Computed values

formula	symmetry	case	functional	remark	result
CaMgAgGa (110) surface	F-43m	7.3 Å film	GGA-PBEsol	-	density of states within about 0.2 eV of the Fermi level 0.561 states/eV per atom
TiRuIrSn	I-4m2	Zn on the Sn site ($\mathrm{Zn_{Sn}}$), 1 in 8	AM05	-	density of states within about 0.4 eV of the Fermi level 0.402 states/eV per atom
Ca$_{4}$IrO$_{6}$	R-3c	Cd on the Ir site ($\mathrm{Cd_{Ir}}$), 1 in 4	GGA-PBEsol	-	substitution energy 0.94 eV
FeCuSb2Te2	Pmc21	-	PET-OMat-S (machine-learned potential)	not the ground state	transverse speed of sound in a polycrystal 1.395 km/s; elastic Debye temperature 151.7 K